Simulation summary

crystal & symmetry & method & volume [A^3/atom] \\
\hline
monoclinic NiHfTe$_4$ & No. 13 & r2SCAN+rVV10 & 27.6 \\
monoclinic Na$_4$WSe$_4$S & No. 4 & DFT (r2SCAN) & 28.8 \\
Ti2MoAs5 & C2/m & r2SCAN+rVV10 & 16.9 \\
MgSnSb2 & Pna21 & r2SCAN+rVV10 & 34.4 \\
orthorhombic Co$_3$Pt & No. 59 & DFT (r2SCAN) & 12.0 \\
orthorhombic Sr$_2$Co$_2$ScN$_3$ & No. 63 & DFT (r2SCAN) & 16.8 \\
LaV3O6 & C2221 & r2SCAN+U & 11.5 \\
triclinic Cs$_5$CI$_4$ & No. 2 & DFT (r2SCAN) & 48.1 \\